* CaFe₂Ga (space group Pmma, no. 51): r2SCAN meta-GGA magnitude of the Ga quadrupole coupling constant 21.1 MHz, max. NQR freq. (Ga) 10.6 MHz
* Ca₂Pd₉Bi (space group P4/mmm, no. 123): r2SCAN meta-GGA magnitude of the Bi quadrupole coupling constant 64.6 MHz, max. NQR freq. (Bi) 10.8 MHz
* Na₂Cu₂NpTe₄ (space group P1̄, no. 2): r2SCAN+rVV10 magnitude of the Cu quadrupole coupling constant 8.80 MHz, max. NQR freq. (Cu) 4.77 MHz
* KGd₂CuMo₄O₁₆ (space group C2/c, no. 15): r2SCAN meta-GGA magnitude of the Gd quadrupole coupling constant 153 MHz, max. NQR freq. (Gd) 80.0 MHz, EFG Vzz (Cu) 3.36 ×10²¹ V/m², asymmetry parameter of the electric field gradient at Cu 0.62, magnitude of the Cu quadrupole coupling constant 17.9 MHz, max. NQR freq. (Cu) 9.51 MHz
* Sc₂MgP₂ (space group P4/mbm, no. 127): r2SCAN meta-GGA magnitude of the Mg quadrupole coupling constant 3.88 MHz, max. NQR freq. (Mg) 1.17 MHz, EFG Vzz (P) 2.29 ×10²¹ V/m², asymmetry parameter of the electric field gradient at P 0.18
* ScZn₁₇Al (space group R3m, no. 160): r2SCAN meta-GGA magnitude of the Al quadrupole coupling constant 1.33 MHz, max. NQR freq. (Al) 0.400 MHz
* MgCrRh₆ (space group P4/mmm, no. 123): r2SCAN meta-GGA magnitude of the Cr quadrupole coupling constant 2.35 MHz, max. NQR freq. (Cr) 1.18 MHz
* BaTiNb₂O₈ (space group C2/m, no. 12): r2SCAN meta-GGA magnitude of the Ti quadrupole coupling constant 20.3 MHz, max. NQR freq. (Ti) 4.35 MHz, EFG Vzz (Nb) 3.66 ×10²¹ V/m², asymmetry parameter of the electric field gradient at Nb 0.11, magnitude of the Nb quadrupole coupling constant 28.3 MHz, max. NQR freq. (Nb) 4.72 MHz
* NaLiAg₂Cl₆ (space group C2/c, no. 15): r2SCAN+rVV10 magnitude of the Li quadrupole coupling constant 0.074 MHz, max. NQR freq. (Li) 0.038 MHz, EFG Vzz (Ag) 10.3 ×10²¹ V/m², asymmetry parameter of the electric field gradient at Ag 0.02
* Cu₂BeSiS₄ (space group I4̄2m, no. 121): r2SCAN meta-GGA magnitude of the S quadrupole coupling constant 18.1 MHz, max. NQR freq. (S) 9.46 MHz
* ScIr₃B₃ (space group P6₃/m, no. 176): r2SCAN meta-GGA magnitude of the B quadrupole coupling constant 0.659 MHz, max. NQR freq. (B) 0.336 MHz
* Ta₄AlGe (space group P4/mcc, no. 124): r2SCAN meta-GGA magnitude of the Al quadrupole coupling constant 5.43 MHz, max. NQR freq. (Al) 1.63 MHz, EFG Vzz (Ge) 12.1 ×10²¹ V/m², asymmetry parameter of the electric field gradient at Ge 0.00, magnitude of the Ge quadrupole coupling constant 57.3 MHz, max. NQR freq. (Ge) 9.55 MHz